At the r2SCAN level, GaAlInYO6 (R3) shows an atomic volume of 10.7 A^3/atom.

At the PBE level, MoZrN2 (P-6m2) shows a ρ_calc of 7.920 g/cm3, an avg. NN distance r_NN of 2.210 Å, a unit-cell parameter a of 3.170 Å, a length of lattice vector c of 10.37 Å and a mean Zr-site bond distance (CN = 6) of 2.279 Å.

According to PBE, Ta2CN (P4/nmm) has a unit-cell parameter a of 3.142 Å, a length of lattice vector c of 8.942 Å, a ρ_calc of 14.60 g/cm3, an avg. NN distance r_NN of 2.202 Å, a minimum first-shell coordination distance d_min of C of 2.188 Å and a distance from carbon to the furthest atom in its first coordination sphere of 2.222 Å.

At the PBE level, RhCuAl2 (P4mm) (+2% biaxial strain in the (001) plane) (remark: doubtful) shows a mean biaxial stress (tension positive) of 4.062 GPa.

According to PBE, Ga3InN4 (Cm) ((100) biaxial strain, ε = -0.5%) has a distance from gallium to the furthest atom in its first coordination sphere of 2.034 Å and a strain perpendicular to the (100) plane of 0.260 %.

At the LDA level, Mn3Mg2LiO8 (R3m) shows an average DOS within approximately ±0.4 eV of the Fermi level of 0.231 states/eV per atom, a spin polarization around the Fermi energy of -90.10 % and a max. atomic spin moment m_s of 2.192 μB.

At the GFN1-xTB (tight binding) level, Ni3RuSi4 (Pm) (remark: doubtful: it relaxed to a cell whose proportions differ from the given one's by over 8%) shows an atomic volume of 14.1 A^3/atom.

According to PW91, Mg3S2Se (P3m1) has a computed direct band gap of 2.626 eV.

At the PBEsol level, GeSi4C5 (P3m1) (lattice parameters set to SnSi4C5 values) shows an avg. NN distance r_NN of 1.940 Å and a mean Ge-site bond distance (CN = 4) of 1.988 Å.

At the LDA level, Mo4Se3Te5 (P3m1) (remark: doubtful: it includes the strain energy of another functional's geometry) shows an enthalpy of formation of -0.43 eV atom⁻¹.

According to AM05, ZnCd2MgTe4 (Pm) (pressurized to 6 GPa) has a computed direct band gap of 1.276 eV.

According to PBE+D3(BJ), GaIn3Se4 (Cm) has an enthalpy of formation of -0.48 eV atom⁻¹.

According to rSCAN, HfZrTiSe6 (R3) (remark: doubtful: it includes the strain energy of another functional's geometry) has an enthalpy of formation of -1.45 eV atom⁻¹.

At the PBEsol level, TiZrO4 (P-4m2) (remark: doubtful) shows a directionally averaged hole effective mass (harmonic mean) of 1.540 m₀.

At the PBEsol level, AgLiTe (F-43m) shows a ν_VRH of 0.344, a polycrystalline longitudinal sound velocity of 3.371 km/s, a polycrystalline shear wave velocity of 1.642 km/s and a Debye temperature (elastic) of 193.4 K.

When unstrained SnSe2 (P-3m1) is measured, the electronic permittivity is 10.7 (in the basal plane, infrared reflectivity). According to PBE+D3(BJ), 1T-SnSe2 (P-3m1) ((0001) biaxial strain, ε = -3%) (remark: doubtful) has an average electronic part of the relative permittivity of 12.02.